{"formula": "Ca2MnBr6", "case": "neutral manganese-on-calcium antisite (MnCa) in a sheet, vs. pure elements, 27 atoms/cell", "xc": "DFT-PBEsol", "E_f [eV]": 4.10}
{"formula": "Cr6InSi", "sg": "Pm-3", "case": "neutral Si vacancy, 32-atom cell, from the pure elements", "xc": "SCAN", "remark": "doubtful: it includes the strain energy of another functional's geometry", "E_f [eV]": 3.91}
{"formula": "rhombohedral V2WTa2C5", "sg": "R3m, #160", "case": "neutral vanadium vacancy (Vac(V)) (site 2 of 2), vs. pure elements, 40 atoms/cell", "xc": "SevenNet-0 (machine-learned potential)", "remark": "doubtful: the cells may differ in a second way, such as a distortion that only some of them made, so their differences needn't come from the stated change", "E_f [eV]": 3.66}
{"formula": "2H-tin(IV) sulfide", "sg": "P-3m1, #164", "case": "neutral tin vacancy (VSn), 27-atom host supercell, Sn-rich regime", "xc": "r²SCAN+D3(BJ)", "E_f [eV]": 6.39}
{"formula": "MgBeZn2O4", "sg": "I-42m", "case": "neutral Be-on-Zn antisite, 40-atom cell, from the pure elements", "xc": "LAK", "remark": "doubtful: it includes the strain energy of another functional's geometry", "E_f [eV]": -2.03}
{"formula": "monoclinic La5YSb6", "sg": "C2/m, #12", "case": "neutral antimony vacancy (VSb) (site 1 of 2), vs. pure elements, 36 atoms/cell", "xc": "MACE-MPA-0 (machine-learned potential)", "E_f [eV]": 2.71}
{"formula": "orthorhombic Ag11CuSn3Sb", "sg": "Pmm2, #25", "case": "neutral interstitial silver (Ag(i)), vs. pure elements, 32 atoms/cell", "xc": "DFT (LDA)", "remark": "doubtful: it includes the strain energy of another functional's geometry", "E_f [eV]": 0.79}
{"formula": "CdHgSTe", "sg": "P3m1", "case": "neutral S vacancy (site 2 of 3), 36-atom cell, from the pure elements", "xc": "DFT-r2SCAN", "E_f [eV]": 1.69}
{"formula": "orthorhombic Ga3B2As5", "sg": "Imm2, #44", "case": "neutral arsenic vacancy (VAs) (next to 1 B), vs. pure elements, 50 atoms/cell", "xc": "DFT-PBEsol", "remark": "doubtful: it relaxed to a cell whose proportions differ from the given one's by over 8%", "E_f [eV]": 2.50}
{"formula": "orthorhombic Sn7ZnO8", "sg": "Amm2, #38", "case": "neutral tin vacancy (VSn) (site 1 of 5), vs. pure elements, 32 atoms/cell", "xc": "rMS-RPBEl", "remark": "doubtful: it includes the strain energy of another functional's geometry", "E_f [eV]": 1.59}
{"formula": "Nb5GaSb2", "sg": "C2/c", "case": "neutral Nb-on-Sb antisite, 32-atom cell, from the pure elements", "xc": "DFT-r2SCAN", "E_f [eV]": 1.52}
{"formula": "monoclinic CdZn2O3", "sg": "Pm, #6", "case": "neutral cadmium vacancy (VCd) (site 1 of 2), vs. pure elements, 24 atoms/cell", "xc": "DFT-PBEsol", "E_f [eV]": 4.60}
{"formula": "trigonal ZrSiC2", "sg": "P3m1, #156", "case": "neutral silicon vacancy (VSi), vs. pure elements, 36 atoms/cell", "xc": "r²SCAN+D3(BJ)", "E_f [eV]": 6.62}
{"formula": "In3GaN2As2", "sg": "Cm", "case": "neutral In vacancy (next to 1 N), 48-atom cell, from the pure elements", "xc": "PET-OMat-S (machine-learned potential)", "E_f [eV]": 2.11}
{"formula": "cubic SrAu4Sb", "sg": "F-43m, #216", "case": "neutral interstitial boron atom (B(i)), vs. pure elements, 24 atoms/cell", "xc": "MS1", "remark": "doubtful: it includes the strain energy of another functional's geometry", "E_f [eV]": 1.08}
{"formula": "monoclinic ordered NbAs0.5P0.5", "sg": "Cm, #8", "case": "neutral phosphorus vacancy (VP) (site 2 of 2), vs. pure elements, 24 atoms/cell", "xc": "optB88-vdW", "remark": "doubtful: it includes the strain energy of another functional's geometry", "E_f [eV]": 4.33}
{"formula": "TiRhCuAl", "sg": "F-43m", "case": "neutral Ti vacancy, 32-atom cell, from the pure elements", "xc": "DFT-r2SCAN", "E_f [eV]": 2.06}
{"formula": "monoclinic In3Al2N3As2", "sg": "Cm, #8", "case": "neutral interstitial lithium atom (Li(i)), vs. pure elements, 30 atoms/cell", "xc": "vdW-DF-cx", "remark": "doubtful: it includes the strain energy of another functional's geometry", "E_f [eV]": 0.00}
{"formula": "orthorhombic BaSrFeO4", "sg": "Cmcm, #63", "case": "neutral interstitial hydrogen atom (H(i)), vs. pure elements, 28 atoms/cell", "xc": "DFT-PBEsol", "E_f [eV]": -0.12}
{"formula": "tetragonal MgSc2Sn", "sg": "P4/mmm, #123", "case": "neutral scandium-on-tin antisite (ScSn), vs. pure elements, 32 atoms/cell", "xc": "r²SCAN+D3(BJ)", "E_f [eV]": 2.75}
{"formula": "monoclinic Ga3Al3As2Sb4", "sg": "Pm, #6", "case": "neutral aluminum vacancy (VAl) (site 3 of 3), vs. pure elements, 24 atoms/cell", "xc": "optB88-vdW", "remark": "doubtful: it includes the strain energy of another functional's geometry", "E_f [eV]": 2.17}
{"formula": "orthorhombic Ti5In3", "sg": "Cmmm, #65", "case": "neutral interstitial indium (In(i)), 32-atom host supercell, In-rich regime", "xc": "rMS-RPBEl", "remark": "doubtful: it includes the strain energy of another functional's geometry", "E_f [eV]": 3.76}
{"formula": "Rb3CoH6", "sg": "Fm-3m", "case": "neutral Co vacancy, 40-atom cell, from the pure elements", "xc": "DFT-PBEsol", "E_f [eV]": 3.64}
{"formula": "orthorhombic KHgC2N2I", "sg": "Cmcm, #63", "case": "neutral iodine vacancy (VI), vs. pure elements, 28 atoms/cell", "xc": "vdW-DF3-opt1", "remark": "doubtful: it includes the strain energy of another functional's geometry", "E_f [eV]": 3.09}